- Sr2Ni9B in P6/mmm: DFT (r2SCAN) density 7.29 g/cm³, energy above competing phases 36 meV/atom, cohesive energy 4.38 eV/atom, states at Fermi level 0.66 per eV per atom